RPBE at r²SCAN's lattice predicts that the Al_Ge-Hᵢ associate in alpha-quartz GeO₂ (charge 0, C1 symmetry, local vibrational mode: the 2nd highest of 6, a bend or wag of H across its bond to O) has a mode frequency (harmonic) of 1177 1/cm.

GGA-PBEsol predicts that Cl diffusion along the Σ13 (320)[001] symmetric tilt grain boundary in fcc Cu (remark: the same calculation in r2SCAN missed its lab check) has an energy of substitutional Cl relative to the lowest-energy Cl configuration there of 0.22 eV, an energy difference between the substitutional Cl–vacancy pair on Cu sites and the most stable state of Cl there of 0.00 eV and an energy of the Cl interstitial/interstitialcy relative to the lowest-energy Cl configuration there of 0.44 eV.

HSE predicts that the Ir_Al defect in α-Al₂O₃ (space group R3̄c) (charge -2, spin 1, about C3 symmetry, nucleus: Al with 6 O at 1.78 to 2.00 Å, 3.63 Å from the atom with the most spin, mean of 3 alike) (remark: this charge is never the stable one; the isotropic part lacks core polarization) has an isotropic ²⁷Al HFCC of 1.79 MHz and a ²⁷Al anisotropic hyperfine constant b (A∥ = a + 2b) of 0.41 MHz.

r²SCAN gives an O atom (bonded to 3 In and 1 Ga at 1.86 to 2.29 Å) in amorphous In-Ga oxide (In:Ga = 1:1) (defect-free, quenched sample 8) (remark: such values missed their lab check; a learned potential made the glass) a C_Q(¹⁷O) of -1.99 MHz and a η (EFG) of 0.75.

r²SCAN+rVV10 predicts that the reaction P-O + CH3OH → P-OCH3 + H-O of one molecule with one P-O bond in PSG with a cation fraction P/(P + Si) of 1/9 (model Si₃₂P₄O₇₄) (at one 1.56 Å bond picked as typical, with the attacked P bonded to 4 O, and the leaving O to 1 P and 1 Si at an angle of 144° to the bond) (remark: the glass is a bond-switching model; the highest of 2 saddles; the H passes by way of another atom; a higher saddle may lie on the way) has a computed transition-state band gap at Γ of 5.28 eV.

harmonic transition-state theory on RPBE//rev-vdW-DF2 predicts that the surface reaction MoF₆_ads → MoF₅_ads + F_ads on Mo(110) with 14.3 × 10¹⁴ cm⁻² of preadsorbed Al (1.12 nm² cell) (remark: the saddle is mainly another motion than the bond's breaking; may be too fast, as any rise to the separated fragments isn't counted) has a common logarithm of the reaction probability per molecule striking the surface from the gas at 300 °C of 0.0.

HSE06-D3(BJ)//r²SCAN+rVV10 predicts that the etch step *Ga + *OH + HBr(g) → *Ga-Br + H2O(g) (HBr turning OH into H2O; once the site has reacted with 1 HBr) on bare β-Ga₂O₃(010) slab (1.37 nm² cell) (remark: not checked against measurements; a barrierless path may exist; the barrier may be largely the molecule's release from another site; the surface is metastable, as it has a lower form) has an E_a (from the adsorbed state) of 0.58 eV, an E(TS) − E(separated reactants) of -0.13 eV and a reverse barrier height measured from the adsorbed product state of 1.36 eV.

collision-limit rate theory on PW6B95-D3(BJ)//ωB97X-D3(BJ) predicts that the gas-phase formation of Ti(NH₂)₃F and HF from Ti(NH₂)₂F₂ and NH₃ by protonolysis (remark: the same calculation in ωB97M-V missed its lab check on rates; no saddle was found, and the real rate may be far lower) has an upper-bound log₁₀[k_∞(100 °C)/(cm³ molec⁻¹ s⁻¹)] of -24.6, an upper-bound log₁₀[k_∞(200 °C)/(cm³ molec⁻¹ s⁻¹)] of -21.3, an upper-bound log₁₀[k_∞(300 °C)/(cm³ molec⁻¹ s⁻¹)] of -19.2 and an upper-bound log₁₀[k_∞(400 °C)/(cm³ molec⁻¹ s⁻¹)] of -17.7.

RPBE on r²SCAN+rVV10 geometries gives a polar Pca2_1 Hf₀.₅Zr₀.₅O₂(001) slab between the (110) faces of two tungsten electrodes shorted together (8 cation planes thick, ordered alloy, bcc W strained to fit the film, abrupt single-domain model, polarization counted from cubic fluorite, with Y in place of all the outermost cations and 1/2 O removed for each outermost cation at its top interface, polarized toward the top interface) (remark: not checked against measurements) an out-of-plane internal field E_int in the film (positive if parallel to the polarization) of -1.7 MV/cm.

r²SCAN+rVV10 predicts that the reaction SiHCl2* → SiHCl* + Cl* (decomposition of an adsorbed fragment; the group's Cl moves to a surface Ge atom that is three or more bonds from its site, and its Si atom bonds to a surface Ge atom that is two bonds from its site) at the two atoms of one dimer (Ge-SiHCl2 and Ge-H) on otherwise clean Ge(001)-2×1 (2.56 nm² cell) (remark: this method missed its lab check on barriers; a state with two lone dangling bonds may have a lower, spin-polarized form; the reference surface relaxed to a lower form) has an activation energy barrier (E_a) of 1.23 eV and an activation energy of the reverse reaction of 0.73 eV.

DD-r²SCAN gives the Va_O-Va_O associate in ordered Hf₀.₅Zr₀.₅O₂ (space group Pc) (on the O site with 2 Hf + 2 Zr neighbours at a mean 2.19 Å and the O site with 2 Hf + 2 Zr neighbours at a mean 2.19 Å, net spin 0 μB at charge 0 and 1 μB at charge -1, in a metastable form at charge 0) (remark: one charge is never the lowest (negative U)) a total mass-weighted distortion ΔQ (0/-1) of 2.00 amu^½ Å and a largest atomic displacement between the 0 and -1 charge states of 0.12 angstrom.

CCSD(T)//ωB97X-D3(BJ) gives the gas-phase dissociative electron attachment e⁻ + C2F5CH2OH → CF3CF2CHOH⁻ (rearranged) + H (parent molecule: 2,2,3,3,3-pentafluoro-1-propanol) (remark: not checked against measurements) a thermodynamic threshold energy at 0 K of 0.45 eV.

optB88-vdW//rev-vdW-DF2 predicts that the reaction CN* → C* + N* on Al/Co-terminated CoAl(110) precovered with 6.6 Al(CH3) per nm² (0.91 nm² cell) (remark: not checked against measurements; the program warned about an electronic state) has a reaction energy with each species adsorbed separately of 0.67 eV.

HSE06 on r²SCAN geometries predicts that an O atom (neighbours Ga at 1.88 Å (which has 4 O), Ga at 1.96 Å (3 O), Zn at 2.02 Å (4 O), Zn at 2.20 Å (4 O); 3.05 Å from the defect) at an O vacancy holding one H (charge 0; as H on metal; the missing O was bonded to 2 Ga and 1 Zn; nearest metals Zn at 1.6 Å, Ga at 1.9 Å, Ga at 2.7 Å, Zn at 2.8 Å and Zn at 3.6 Å) in a-InGaZnO₄ (low density, 5.24 g/cc) (remark: not checked against measurements; a learned potential made the glass; this form is never the stable one in HSE06) has a one-third of the trace of the ¹⁷O hyperfine tensor of -68.4 MHz, a principal ¹⁷O hyperfine coupling constant of smallest magnitude of -58.0 MHz, an intermediate-magnitude ¹⁷O A-tensor principal component of -58.3 MHz and a largest-magnitude principal component of the oxygen-17 hyperfine interaction of -88.8 MHz.

HSE06 on r²SCAN geometries gives a Zn atom (bonded to 4 O at 1.92 to 2.26 Å) in gallium zinc oxide (amorphous, 1 Ga per 5 Zn) (defect-free, quenched sample 6) (remark: such values missed their lab check; a learned potential made the glass) a zinc-67 quadrupolar coupling C_Q of 34.2 MHz.

LAK + Landauer transport predicts that Ti at the Σ9 (114)[11̄0] symmetric tilt boundary in body-centred cubic W (substituting for W, 1.17 solute atoms per nm²) (remark: the same calculation in r2SCAN missed its lab check on pure metals' clean boundaries; may not be converged) has a solute-induced increase in specific grain boundary resistance of 0.010 fΩ m², an ASR (area-specific resistance) of 1.56 fΩ m², an average reflection probability R of 54.4 % and an area-normalized Landauer conductance of 0.3495 ×10¹⁵ S/m².

GGA-PBEsol gives the band of the Si-H stretch of SiH bonded to three Si (one mode per cell) at the reacting site after the step Ge2H6(g) → Ge2H5* + H* (at two bonded surface atoms (bare Si and bare Si)) on otherwise H-terminated Si(110) (1.3 nm² cell) (remark: the product may have lower forms) a d_avg of the bonds involved in the stretching mode of 1.510 angstrom.

ωB97M-V/SMD//B3LYP-D4 with no outer waters predicts that [Ti(C₂H₅O₇P₂)(OH)(H₂O)₃]⁻(aq) (octahedral, doublet, ligand bound by 2 phosphoryl O, protonated at alcohol O and phosphoryl O; ligand, in any protonation state: 1-hydroxyethane-1,1-diphosphonate) has a WBO_min(Ti–O_P) of 0.46, a maximum Wiberg bond index between Ti and ligand phosphoryl O of 0.48, a Ti-OH bond order (Wiberg) of 0.90, a lowest Ti–H2O bond order (Wiberg) of 0.26 and a largest Ti–water Wiberg bond order of 0.30.

r²SCAN predicts that a Ga atom (bonded to 5 O at 1.87 to 2.12 Å) (the lower in coupling of 2 such) in indium gallium oxide (amorphous, 1 In per 2 Ga) (defect-free, quenched sample 3) (remark: such values missed their lab check; a learned potential made the glass) has a ⁷¹Ga C_Q of -14.4 MHz and a η (EFG) of 0.30.

G0W0@ωB97X-D3(BJ)//ωB97X-D3(BJ) predicts that gaseous Pt(acac) (name: (acetylacetonato)platinum) (remark: not checked against measurements) has an electron binding energy of occupied level 25, numbered downward from the highest with degenerate levels taken together of 19.4 eV, an electron binding energy of occupied level 26, numbered downward from the highest with degenerate levels taken together of 22.6 eV, an electron binding energy of occupied level 27, numbered downward from the highest with degenerate levels taken together of 24.0 eV, an electron binding energy of occupied level 28, numbered downward from the highest with degenerate levels taken together of 24.7 eV and an electron binding energy of occupied level 29, numbered downward from the highest with degenerate levels taken together of 31.7 eV.

rev-vdW-DF2 on r²SCAN+rVV10 geometries predicts that In adatom on freestanding 1H-MoS₂ (monolayer, ε = 6% biaxial tension) with one S vacancy on each side, nearest to each other (remark: the same calculation in r2SCAN+rVV10 missed its lab check; the saddle is unconfirmed) has a transition-state energy relative to the isolated atom, for passage through the sheet of -1.59 eV and an energy difference between the penetration transition state and an adatom on the pristine sheet, positive if the transition state is higher of 0.52 eV.

harmonic transition-state theory on rev-vdW-DF2 predicts that the reaction Hf(MeCp)(CH3)* → Hf(CH3)* + (MeCp)* on Hf/N-terminated HfN(100) (remark: this method missed its lab check on barriers; DFT didn't follow the whole path) has a log10(k_f/s⁻¹) at 200 °C of -4.9, a log10(k_f/s⁻¹) at 300 °C of -1.9, a log10(k_f/s⁻¹) at 400 °C of 0.3 and a log10 of the site-normalized backward rate constant in s⁻¹ at unit coverages, 300 °C of 8.8.

rev-vdW-DF2 on r²SCAN+rVV10 geometries predicts that one Ar atom in amorphous Sc2O3 (at one cell's lowest site, centred 0.81 Å from the nearest atom of the undisturbed glass, closest contact Ar to O 2.64 Å) (remark: not checked against measurements; a learned potential made the glass; bonds of the glass change) has a solution energy (relative to the free gas, negative if bound) of 2.23 eV.

PBE0-D3(BJ)/SMD//B3LYP-D4 with no outer waters predicts that the aqueous conversion of [Fe(C3H4N2)2(OH)(H2O)3]²⁺ (octahedral, sextet, ligand bound by 2 ring N, protonated at ring N ×2) to [Fe(C3H4N2)2(OH)(H2O)2]²⁺ (trigonal bipyramidal, sextet, ligand bound by 2 ring N, protonated at ring N ×2) (balanced by liquid water; ligand, in any protonation state: pyrazole) (remark: not checked against measurements) has a Gibbs energy change under standard-state conditions at 25 °C of 19.6 kJ mol⁻¹.